DFT results

Task: estimate the r²SCAN result for SrLa2O3S (R3m).
Answer: electronic contribution to the dielectric constant from r2SCAN 4.48

Task: estimate the r²SCAN result for the (11-2) surface of Sc5ZrN4 (C2/m).
Answer: WF 2.60 eV